DFT results

When Mo2Re2S7Se (space group No. 156) (at 2 GPa) is calculated with vdW-DF-cx, the density of states within about 0.4 eV of the Fermi energy is 0.494 states/eV per atom.
We ran GGA-PBEsol on RuAlCo (space group No. 25) (remark: not the ground state) and found that its enthalpy of formation is -0.33 eV atom⁻¹.